{"formula": "SrRuO4", "sg": "I41/a", "xc": "r²SCAN", "density ρ [g/cc]": 4.80, "E_hull (compound itself excluded from the hull) [meV atom⁻¹]": -2, "energy of cohesion [eV per atom]": 5.05}
{"formula": "NaLiHfZr3N6", "sg": "P3_112", "xc": "r²SCAN", "density ρ [g/cc]": 6.55, "E_hull (compound itself excluded from the hull) [meV atom⁻¹]": 54, "energy of cohesion [eV per atom]": 6.19}
{"formula": "HfZr2N3", "sg": "I4/mmm", "xc": "r²SCAN+rVV10", "density ρ [g/cc]": 9.42, "E_hull (compound itself excluded from the hull) [meV atom⁻¹]": 40, "energy of cohesion [eV per atom]": 7.52, "N(EF) [per eV per atom]": 0.30}
{"formula": "BaMg4Ga", "sg": "Pmma", "xc": "r²SCAN", "density ρ [g/cc]": 3.08, "E_hull (compound itself excluded from the hull) [meV atom⁻¹]": 37, "energy of cohesion [eV per atom]": 2.12, "N(EF) [per eV per atom]": 0.37}
{"formula": "Pt6Ga5Al", "sg": "P-62m", "xc": "r²SCAN", "density ρ [g/cc]": 12.71, "E_hull (compound itself excluded from the hull) [meV atom⁻¹]": 27, "energy of cohesion [eV per atom]": 5.07, "N(EF) [per eV per atom]": 0.21}
{"formula": "NbPtAl", "sg": "F-43m", "xc": "r²SCAN", "density ρ [g/cc]": 9.47, "E_hull (compound itself excluded from the hull) [meV atom⁻¹]": 20, "energy of cohesion [eV per atom]": 6.03}
{"formula": "KSiAsTe", "sg": "P2_1/c", "xc": "r²SCAN", "density ρ [g/cc]": 3.41, "E_hull (compound itself excluded from the hull) [meV atom⁻¹]": 95, "energy of cohesion [eV per atom]": 3.20}
{"formula": "CuPaO4", "sg": "I4/mcm", "xc": "r²SCAN", "density ρ [g/cc]": 8.54, "E_hull (compound itself excluded from the hull) [meV atom⁻¹]": 69, "energy of cohesion [eV per atom]": 6.01}
{"formula": "LiTlZn2O4", "sg": "Pmn2_1", "xc": "r²SCAN+rVV10", "density ρ [g/cc]": 6.75, "E_hull (compound itself excluded from the hull) [meV atom⁻¹]": 16, "energy of cohesion [eV per atom]": 3.82}
{"formula": "Zn", "sg": "R-3m", "xc": "r²SCAN+rVV10", "density ρ [g/cc]": 7.62, "E_hull (compound itself excluded from the hull) [meV atom⁻¹]": 8, "energy of cohesion [eV per atom]": 1.68, "N(EF) [per eV per atom]": 0.19, "experiment": "Zn (P63/mmc): cohesive energy = 31.2 kcal/mol (298 K); Zn (hcp, P63/mmc): density = 7.14 g/cm³ (293 K)"}
{"formula": "Zn7BeTeSe7", "sg": "P3m1", "xc": "r²SCAN", "density ρ [g/cc]": 5.23, "E_hull (compound itself excluded from the hull) [meV atom⁻¹]": 36}
{"formula": "CoAl3", "sg": "Pnma", "xc": "r²SCAN", "density ρ [g/cc]": 4.14, "E_hull (compound itself excluded from the hull) [meV atom⁻¹]": 16, "energy of cohesion [eV per atom]": 4.23, "N(EF) [per eV per atom]": 0.24}
{"formula": "CsCu3S4", "sg": "I-42m", "xc": "r²SCAN+rVV10", "density ρ [g/cc]": 4.40, "energy of cohesion [eV per atom]": 3.59}
{"formula": "Rb2MgBr4", "sg": "I4/mmm", "xc": "r²SCAN+rVV10", "density ρ [g/cc]": 3.66, "E_hull (compound itself excluded from the hull) [meV atom⁻¹]": 8, "energy of cohesion [eV per atom]": 3.23}
{"formula": "CsAlTe2", "sg": "I-42d", "xc": "r²SCAN+rVV10", "density ρ [g/cc]": 4.44, "E_hull (compound itself excluded from the hull) [meV atom⁻¹]": 53, "energy of cohesion [eV per atom]": 3.33}
{"formula": "Cs2CuInBi2", "sg": "Ibam", "xc": "r²SCAN+rVV10", "density ρ [g/cc]": 6.66, "E_hull (compound itself excluded from the hull) [meV atom⁻¹]": 140, "energy of cohesion [eV per atom]": 2.52, "N(EF) [per eV per atom]": 0.20}
{"formula": "LiInSeS", "sg": "Pmc2_1", "xc": "r²SCAN", "density ρ [g/cc]": 3.92, "E_hull (compound itself excluded from the hull) [meV atom⁻¹]": 0, "energy of cohesion [eV per atom]": 3.46}
{"formula": "La2SnS5", "sg": "Pbam", "xc": "r²SCAN+rVV10", "density ρ [g/cc]": 5.14, "E_hull (compound itself excluded from the hull) [meV atom⁻¹]": -30, "energy of cohesion [eV per atom]": 5.22}
{"formula": "In3GaTe4", "sg": "P31m", "xc": "r²SCAN+rVV10", "density ρ [g/cc]": 5.58, "energy of cohesion [eV per atom]": 3.04}
{"formula": "LiSiSe2", "sg": "P-1", "xc": "r²SCAN", "density ρ [g/cc]": 3.50, "energy of cohesion [eV per atom]": 3.69}
{"formula": "Li3VO4", "sg": "I-42m", "xc": "GGA-PBEsol", "density ρ [g/cc]": 2.68, "E_hull (compound itself excluded from the hull) [meV atom⁻¹]": 15}
{"formula": "Ca3Ir3In", "sg": "Cmcm", "xc": "r²SCAN", "density ρ [g/cc]": 8.55, "E_hull (compound itself excluded from the hull) [meV atom⁻¹]": 28, "energy of cohesion [eV per atom]": 4.80, "N(EF) [per eV per atom]": 0.49}
{"formula": "Cu2FeI4", "sg": "I-4", "xc": "r²SCAN+rVV10", "density ρ [g/cc]": 5.41, "E_hull (compound itself excluded from the hull) [meV atom⁻¹]": 47, "energy of cohesion [eV per atom]": 2.94}
{"formula": "NaTl2Cd(PO4)3", "sg": "C2/c", "xc": "r²SCAN+rVV10", "density ρ [g/cc]": 5.54, "E_hull (compound itself excluded from the hull) [meV atom⁻¹]": -10, "energy of cohesion [eV per atom]": 4.72}